With r2SCAN+rVV10, we obtain for the reaction Ru(tmm)(CO)3 → C7H5O3Ru* + H* (by C-H scission; Ru(tmm)(CO)3 = tricarbonyl(trimethylenemethane)ruthenium) at a full inhibitor layer of 1,2,4-triazole (bound by triazole → C2H3N3*; 3.8 per nm²) on clean Ru(0001) surface (cell footprint 1.57 nm²) a q<sub>B</sub>(reacting Ru, TS) from Bader charge analysis of 0.17 e, a q<sub>B</sub>(reacting C, TS) from Bader charge analysis of -0.38 e and a q<sub>B</sub>(reacting H, TS) from Bader charge analysis of -0.06 e.
With r2SCAN meta-GGA, we obtain for an O atom (bonded to 1 In and 2 Ga; 3.27 Å from the defect) at an O vacancy (charge +2; the missing O was bonded to 1 In and 2 Ga; nearest metals In at 2.1 Å, Ga at 2.3 Å, Ga at 2.5 Å, Ga at 2.6 Å and Ga at 3.5 Å) in amorphous 2:3:1 indium-gallium-zinc oxide (remark: such values missed their lab check; a learned potential made the glass) an oxygen-17 quadrupolar coupling C_Q of 2.97 MHz and an EFG asymmetry parameter η of 0.66.
With PBE0-D3(BJ)//ωB97X-D3(BJ), we obtain for the gas-phase dissociative electron attachment e⁻ + Ir(MeCp)(CO)2 → Ir(CO)2 + MeCp⁻ (remark: not checked against measurements) a thermochemical threshold at 0 K of 2.55 eV.
Calculations on the aqueous cleavage of the Si-O bond of SiF3-OSi(OH)3 (a cluster model of SiO2) by water (helped by H2SO4) (3 further explicit waters, etchant at 1 mol/L, its parts already together, associative path) with r2SCAN-D4/SMD//B3LYP-D4 (remark: this method missed its lab check; no saddle was found, so a constrained structure stands in for it) yield a ΔG‡(TS1) vs. separated reactants (Si–O formation, 25 °C) of 22.6 kJ/mol.
Calculations on the elementary step HCHO* + * → CH<sub>2</sub>* + O* on Pt(111) with optB88-vdW//rev-vdW-DF2 (remark: the same calculation in rev-vdW-DF2 missed its lab check) yield an activation energy (E<sub>a</sub>) relative to the adsorbed reactant state of 1.49 eV and an E<sub>a</sub>,app (from the gas-phase reactant) of 0.82 eV.
With ωB97M-V/SMD//B3LYP-D4, we obtain for the aqueous cleavage of the Si-N bond of SiF2-NH in the ring SiF2NH(SiH2NH)2 (a cluster model of silicon nitride) by water (alternative associative route rather than the lowest found, in neat water with 3 additional explicit waters) (remark: this method missed its lab check; ωB97M-V's Si-N barriers are far below those from measured etch rates) a free energy of activation ΔG<sub>act</sub> (25 °C, max. rise from reactants or any prior minimum) of 57.0 kJ/mol.
With RPBE, we obtain for adsorbed O<sub>2</sub> on the O-terminated TiN(111) surface, where O fully occupies the next N layer and every third O carries one H (non-dissociative adsorption, θ = 1.08 nm⁻²) (remark: not checked against measurements; an idealized termination; at best metastable, as a reacted form is lower in r2SCAN+rVV10; a bond of the surface opens) an adsorption energy E<sub>ads</sub> (negative = exothermic) of -2.15 eV.
Calculations on the gas-phase abstraction Nb(CH3)3Cl2 + SiH3 → Nb(CH3)3Cl + SiH3Cl with r2SCAN-D4 on a saddle from the learned potential OrbMol-v2 (remark: not checked against measurements; DFT didn't confirm this saddle) yield a saddle-point electronic energy relative to the reactant asymptote on the doublet potential energy surface of -48.2 kJ/mol.
Calculations on a C atom (bonded to 3 H and C; C-C 1.52 Å; 3.0 Å above the adsorbate-free surface's top heavy atom) of intact adsorbed AlEt3 on clean Ir(111) surface (adsorbed at an areal density of 0.98/nm²) with RPBE ΔSCF on r2SCAN+rVV10 geometries (remark: its lab check passed, but had no case like this; partly dissociated, with a bond stretched by over 18%) yield a C 1s core-level binding energy (CLBE, Fermi-level reference, aligned to one measured peak) of 284.08 eV.
Calculations on an O atom (bonded to 5 Zn; 3.94 Å from the defect) at interstitial H (charge -1; as a hydroxyl; nearest metals Ga at 2.4 Å, Zn at 2.5 Å, Zn at 2.5 Å, Zn at 2.6 Å and Zn at 3.0 Å) in amorphous Ga-Zn-O with Ga:Zn = 1:5 with HSE06 on r2SCAN geometries (remark: such values missed their lab check; a learned potential made the glass; it may ionize in a larger cell; metals trap two of the electrons, and in HSE06 such forms are almost never as stable as charge +1; includes a lasting rearrangement of the glass) yield an oxygen-17 quadrupolar coupling C_Q of 1.77 MHz.
Calculations on Hf<sub>i</sub> in Si (charge 0, spin 1, about C3v symmetry, nucleus: Si with 4 Si at 2.31 to 2.46 Å and 1 Hf at 2.52 Å, 2.52 Å from the atom with the most spin, mean of 3 alike) with HSE06 hybrid DFT (remark: the ground state is unsure; sensitive to the k-mesh; the isotropic part lacks core polarization) yield a ²⁹Si Fermi contact term of -11.6 MHz and a ²⁹Si dipolar hyperfine coupling T (A∥ = a<sub>iso</sub> + 2T) of -1.17 MHz.
With r2SCAN+rVV10, we obtain for single Cu atom on freestanding 1T-ZrS<sub>2</sub> monolayer with one S vacancy in the top S layer (adatom site after deposition from below) (remark: this method missed its lab check) a h above the central plane of the sheet of -1.63 Å.
With PBE0-D3(BJ)/SMD//B3LYP-D4 with 12 explicit outer waters, we obtain for the ligand-exchange equilibrium [Mn(H<sub>2</sub>O)<sub>6</sub>]²⁺ + C<sub>2</sub>H<sub>8</sub>N<sub>2</sub> ⇌ [Mn(C<sub>2</sub>H<sub>8</sub>N<sub>2</sub>)(H<sub>2</sub>O)<sub>4</sub>]²⁺ + 2 H<sub>2</sub>O in water (ligand, in any protonation state: ethylenediamine) (remark: the same calculation in ωB97M-V/SMD missed its lab check; the method's mean absolute error on like measurements is 2.2 log units; a structure keeps a stray imaginary mode) a binding constant expressed as log10 K at 25 °C of 7.6.
Calculations on the formation of AsH<sub>3</sub> and GaCl<sub>3</sub>(H<sub>2</sub>O) from HCl and GaCl<sub>2</sub>(AsH<sub>2</sub>)(H<sub>2</sub>O) in aqueous solution (1 M undissociated species in pure water, implicit solvent only) with DLPNO-CCSD(T)/CBS//B3LYP-D4 plus ωB97M-V/SMD solvation (remark: checked against only a few measurements) yield a G(products) − G(reactants) at 25 °C of -51.9 kJ/mol.
With optB88-vdW//rev-vdW-DF2, we obtain for the reaction CNH* → NH* + C* on Si-terminated Mo3Si(110) (remark: not checked against measurements) a reaction energy relative to isolated adsorbed species, without coadsorbate interactions of 0.03 eV.
Calculations on the gas-phase reaction SnH3 → SnH2 + H with a collision-limit estimate on r2SCAN-D4//PBE0-D3(BJ) (remark: not checked against measurements) yield a log10 of an upper bound on the high-pressure rate constant in s⁻¹ at 200 °C of -7.8, a log10 of an upper bound on the high-pressure rate constant in s⁻¹ at 300 °C of -3.7 and a log10 of an upper bound on the high-pressure rate constant in s⁻¹ at 400 °C of -0.7.
With PBEsol ΔSCF on r2SCAN+rVV10 geometries, we obtain for an O atom (in C8H10O2Ru; bonded to C, and to 2 Mo of the surface; one of 2 alike) of the adsorbed product of the step Ru(dmbd)(CO)3 → Ru(dmbd)(CO)2* + CO* (dmbd = 2,3-dimethylbutadiene) on clean Mo(110) surface (adsorbed at an areal density of 0.89/nm²) (remark: its lab check passed, but had no case like this; the product may have lower forms) an O 1s core-level binding energy (CLBE, Fermi-level reference, aligned to one measured peak) of 531.48 eV.
With RPBE on r2SCAN+rVV10 geometries, we obtain for a tetragonal P4mm KNbO<sub>3</sub>(001) slab between two VN(001) contacts held at the same potential (17 cation planes thick, ending in KO, rock-salt VN strained to fit the film, abrupt single-domain model, polarity named as it started) (remark: the same calculation in HSE06 missed its lab check; the film lost most of its polarization as it relaxed; carriers spilled into the film in r2SCAN+rVV10, so barriers and fields reflect a pinned band edge, not the interface; rough, as the potential in the film isn't linear) an electron injection barrier at the electrode from which the polarization points away of -0.53 eV, an electron SBH at the interface on the head side of the polarization vector of -0.56 eV, a hole barrier Φ<sub>h</sub> at the interface with negative bound polarization charge of 2.13 eV and a p-type SBH (polarization into the interface) of 2.15 eV.
With optB88-vdW//rev-vdW-DF2, we obtain for the reaction CH3NH2* → CH2NH2* + H* on Al-terminated Al3Ta(110) (remark: not checked against measurements) a reaction energy relative to isolated adsorbed species, without coadsorbate interactions of 0.38 eV.
With r2SCAN+rVV10, we obtain for one N2 molecule in HfO<sub>2</sub> glass (single-cell bottleneck in a ring containing 5 hafnium and 5 oxygen atoms, center-to-nearest-atom distance 1.69 Å in the pristine glass, closest approach 2.11 Å between N and O) (remark: not checked against measurements; a learned potential made the glass; bonds of the glass change; for the intact gas, which may also react with the glass; a lower path may be missing) a permeation activation energy E<sub>P</sub> (maximum along the most favorable pathway through the glass, measured from the free gas) of 4.73 eV, a bottleneck energy of the easiest diffusion path through the glass, relative to the most stable site of 2.87 eV and a zero-point vibrational energy correction to the permeation barrier height of 0.08 eV.
With B3LYP-D4/C-PCM, we obtain for the first transition state in the aqueous cleavage of the Si-Si bond of Si(SiH3)2(OH)-SiH3 (a cluster model of silicon) by F⁻ with NH4⁺ (3 further explicit waters, etchant at 1 mol/L, its parts already together, associative path; at this point: Si-F forms) an internuclear distance of the scissile Si–Si bond to the leaving group of 2.387 Å, an imaginary frequency (absolute value) of 88 1/cm, a forming Si–F bond distance of 2.201 Å and an attack angle relative to the bond to the leaving group of 180 °.
Calculations on the electron-impact fragmentation of SnH<sub>3</sub>(SiH<sub>3</sub>) gas into the anion SnH<sub>3</sub>⁻ and the cation SiH<sub>3</sub>⁺ with PBE0-D3(BJ)//ωB97X-D3(BJ) (remark: not checked against measurements) yield a thermochemical threshold at 0 K of 9.18 eV.
Calculations on the aqueous cleavage of the V-O bond of VO(OH)2-OVO(OH)2 (a cluster model of V2O5) by HF (3 further explicit waters, etchant at 1 mol/L, a path on which the metal first binds the new group) with ωB97M-V/C-PCM//B3LYP-D4 (remark: this method missed its lab check; the change with temperature is unreliable; the metal has fewer neighbors than in many solids, so may react far more easily than its film; the metal may hold too few waters; ωB97M-V's barriers on metals are below measured ones; forms with a further bridge, which can be much lower, were left out) yield a log10 of the pseudo-first-order Eyring rate constant per bond in s⁻¹ at 80 °C and 1 mol/L etchant of 0.2.
With r2SCAN-D4//ωB97X-D3(BJ), we obtain for the dissociative (e,2e) reaction of gas-phase HfFCl<sub>3</sub> leading to neutral HfCl<sub>3</sub> and the F⁺ ion (remark: not checked against measurements) a thermochemical threshold at 0 K of 24.39 eV.